First-principles data

Within Boltzmann equation in r²SCAN, orthorhombic Zr3Sn5O16 (Cmmm, no. 65) (temperature: 300) is found to have an average lattice thermal conductivity at 300 K from the Boltzmann transport equation with r2SCAN of 25.53 W m⁻¹ K⁻¹, a lattice thermal conductivity along the least conductive direction at 300 K (r2SCAN) of 19.6 W m⁻¹ K⁻¹, a ratio of maximum to minimum directional lattice thermal conductivity at 300 K from the Boltzmann transport equation with the r2SCAN functional of 1.86 and a mean ratio of phonon line width to phonon frequency at 300 K (DFT-BTE, r2SCAN) of 1.16 %.
Within r2SCAN, a (10-10)-oriented trigonal Cu11Zn3GeS15 surface (P31m, no. 157) is found to have an E_vac − EF of 5.46 eV.
Experimentally, GaN (wurtzite, P63mc) has a static permittivity of 8.9 (298 K). B1 GaN was studied in r²SCANh, where its static εr equals 48.4.
Within r2SCAN, rhombohedral CaThP2 (R-3m, no. 166) is found to have a mass density of 5.40 g/cm3, an E_hull (compound itself excluded from the hull) of -44 meV per atom and an atomisation energy per atom of 5.34 eV/atom.
Within HSE06, tetragonal LiCuTe (I-4c2, no. 120) is found to have a calculated electronic band gap of 2.02 eV.
rhombohedral Sr5Sm2Rh (R-3m, no. 166) was studied in r2SCAN, where its formation energy per atom equals -0.21 eV/atom.
As measured, SnWO4 (P213) has a band gap of 2.6 eV (β, cubic). β-SnWO4 was studied in r2SCAN, where its calculated electronic band gap equals 3.98 eV.
Rh3SnGe2 (P-62m) was studied in r2SCAN, where its V/N equals 17.2 Å^3/atom.